Computed values

With HISS, we obtain for O-site N with added H close to the a-HfO2/a-In2O3 interface (2.3 Å into the a-In2O3 from interface 1) (remark: one site in one model; one charge is only metastable; the glass itself may hold the carrier; the passivant doesn't stay bonded at the defect; includes a wider rearrangement of the stack; its depth differs with its charge; the same calculation in HSE06 missed its lab check) a trap energy ET − EV for the +5/+4 transition, with respect to the a-In2O3 valence band of 3.04 eV.